Simulation summary

According to MACE-MPA-0 (machine-learned potential), the (110) cubic LiCu₂Si surface (space group Fm3̄m) (6.0 Å thick layer) has a surface formation energy of 1.12 J/m^2.
According to r²SCAN, the (010) surface of SrCa4O5 (space group C2/m) (6.8 Å film) has a surface formation energy of 1.50 J/m^2.
At the HSE level, the (112̄0) rhombohedral SrIrCuZn surface (space group R3m) (4.3 Å thick layer) (remark: doubtful: it includes the strain energy of another functional's geometry) shows a surface formation energy of 0.99 J/m^2.
At the r²SCAN level, the (010) surface of Ag2H2F5 (space group Immm) (4.8 Å film) shows a surface formation energy of 0.17 J/m^2.
At the HSEsol level, the (010) orthorhombic Pd₂Ni₃GeSi₃ surface (space group Amm2) (5.4 Å thick layer) (remark: doubtful: it includes the strain energy of another functional's geometry) shows a surface formation energy of 2.00 J/m^2.
According to DFT-LDA, the (010) orthorhombic Zr₂VN₃ surface (space group Immm) (6.7 Å thick layer) (remark: doubtful: it includes the strain energy of another functional's geometry) has a surface formation energy of 1.69 J/m^2.
At the HISS+SOC level, the (11-20) surface of MgCd2SSe2 (space group P3m1) (3.9 Å film) (remark: doubtful: it includes the strain energy of another functional's geometry) shows a surface formation energy of 0.30 J/m^2.
At the r²SCAN level, the (110) surface of Mo2C (space group Pbcn) (3.7 Å film) shows a surface formation energy of 2.97 J/m^2.
According to GGA-PBEsol, the (100) orthorhombic CaAu₂Al surface (space group Pnma) (7.5 Å thick layer) has a surface formation energy of 1.26 J/m^2.
At the PBEsol+SOC level, the (100) surface of MnFe2Pt (space group I4/mmm) (3.6 Å film) (remark: not the ground state) shows a surface formation energy of 2.25 J/m^2.
According to HSE, the (112̄0) rhombohedral Mg₂Cd₃S₄Se surface (space group R3m) (6.2 Å thick layer) has a surface formation energy of 0.47 J/m^2.
According to HSE, the (100) orthorhombic MnCo surface (space group Pmma) (7.8 Å thick layer) (remark: doubtful: it includes the strain energy of another functional's geometry) has a surface formation energy of 3.30 J/m^2.
According to r²SCAN, the (010) orthorhombic MnPt₅Ni₆ surface (space group Cmmm) (16.8 Å thick layer) (remark: doubtful) has a surface formation energy of 2.14 J/m^2.
According to GGA-PBEsol, the (110) surface of inverse Heusler Fe2CoSi (space group F-43m) (7.8 Å film) has a surface formation energy of 2.59 J/m^2.
At the MACE-MPA-0 (machine-learned potential) level, the (112̄0) hexagonal HfZrN₂ surface (space group P6̄m2) (9.4 Å thick layer) shows a surface formation energy of 2.17 J/m^2.
At the PET-OMat-S (machine-learned potential) level, the (112̄0) rhombohedral Sc₄IrCu₂In surface (space group R3̄m) (7.0 Å thick layer) shows a surface formation energy of 1.16 J/m^2.
At the r2SCAN+rVV10 level, the (010) monoclinic Ag₂CdSiS₃Se surface (space group Cm) (11.7 Å thick layer) shows a surface formation energy of 0.57 J/m^2.
At the r2SCAN+D3(BJ)-ATM level, the (001) monoclinic barium titanium oxide surface (space group C2/m) (12.1 Å thick layer) shows a surface formation energy of 0.83 J/m^2.
According to DFT-LDA, the (100) monoclinic Ba₂Sr₆Ca surface (space group C2/m) (12.5 Å thick layer) (remark: doubtful: it includes the strain energy of another functional's geometry) has a surface formation energy of 0.63 J/m^2.
At the optB86b-vdW level, the (100) monoclinic IrPt₂B₂ surface (space group C2/m) (12.1 Å thick layer) (remark: doubtful: it includes the strain energy of another functional's geometry) shows a surface formation energy of 2.11 J/m^2.
At the HSE level, the (110) surface of Sc3Pd2 (space group P4/mmm) (9.2 Å film) (remark: doubtful: it includes the strain energy of another functional's geometry) shows a surface formation energy of 1.13 J/m^2.
According to GGA-PBEsol, the (010) surface of CaYO4 (space group Cm) (3.7 Å film) has a surface formation energy of 0.98 J/m^2.
At the PET-OMat-S (machine-learned potential) level, the (0001) surface of hcp Co (space group P63/mmc) (9.9 Å film) shows a surface formation energy of 2.11 J/m^2. Experimentally, Co (β (HCP), P63/mmc) has a mean surface energy of 2.1 J/m².
At the AM05 level, the (001) orthorhombic Cs₂AgCl surface (space group Cmcm) (14.6 Å thick layer) (remark: doubtful: it includes the strain energy of another functional's geometry) shows a surface formation energy of 0.23 J/m^2.
At the SevenNet-0 (machine-learned potential) level, the (101) surface of Co2Pt3Cu (space group P4/mmm) (10.4 Å film) shows a surface formation energy of 1.89 J/m^2.
At the DFT-LDA level, the (100) tetragonal MgLaPdSi₂ surface (space group I4̄m2) (6.3 Å thick layer) (remark: doubtful: it includes the strain energy of another functional's geometry) shows a surface formation energy of 1.61 J/m^2.
At the r2SCAN+D3(BJ)-ATM level, the (001) surface of Cd2SiO4 (space group Fddd) (14.8 Å film) (remark: doubtful: it includes the strain energy of another functional's geometry) shows a surface formation energy of 1.11 J/m^2.
According to HSE, the (100) orthorhombic thallium nickelate surface (space group Pnma) (8.0 Å thick layer) (remark: doubtful: it includes the strain energy of another functional's geometry) has a surface formation energy of 0.91 J/m^2.
At the r²SCAN level, the (010) surface of Cs4IrO4 (space group C2/m) (10.0 Å film) shows a surface formation energy of 0.49 J/m^2.
According to HSEsol, the (101) tetragonal SrRuGa surface (space group P4/nmm) (15.1 Å thick layer) (remark: doubtful: it includes the strain energy of another functional's geometry) has a surface formation energy of 1.17 J/m^2.
At the SG4 level, the (010) surface of Ba2CaWO6 (space group C2/m) (8.8 Å film) (remark: doubtful: it includes the strain energy of another functional's geometry) shows a surface formation energy of 0.96 J/m^2.
According to DFT-LDA, the (010) monoclinic La₅YAs₆ surface (space group C2/m) (12.8 Å thick layer) (remark: doubtful: it includes the strain energy of another functional's geometry) has a surface formation energy of 1.29 J/m^2.